First-principles data

chalcopyrite CuGaSe2 (I-42d), Au substituting for Cu, 1 in 10
functional: optB88-vdW
remark: doubtful: it includes the strain energy of another functional's geometry
substitution energy: 0.80 eV

V4InC2As(11-20) surface (P-6m2, #187), slab thickness = 4.5 Å
functional: GGA-PBEsol
D(E) averaged from about 0.2 eV below to about 0.2 eV above E_F: 0.735 states/eV per atom

HfIrSn(110) surface (F-43m, #216), slab thickness = 8.9 Å
functional: mBEEF
D(E) averaged from about 0.2 eV below to about 0.2 eV above E_F: 0.946 states/eV per atom

Mg3Au2Zn2 (Cmmm, #65)
functional: HSE
D(E) averaged from about 0.2 eV below to about 0.2 eV above E_F: 0.256 states/eV per atom

Bi2Sb2SeTe5 (P2/m)
functional: r2SCAN+D4
m_e*: 0.12 m₀

orthorhombic calcium zirconate, Ca-site Hf, 1 out of 8
functional: vdW-DF
remark: doubtful: it includes the strain energy of another functional's geometry
substitution energy: 3.64 eV

WCo2Ni(100) surface (I4/mmm, #139), slab thickness = 5.4 Å
functional: r²SCAN
computed VBM–CBM gap: 0.00 eV

strontium molybdate (SrMoO4) (Cmcm, #63), (100) surface plane, slab thickness = 3.8 Å
functional: HSE
IP: 8.26 eV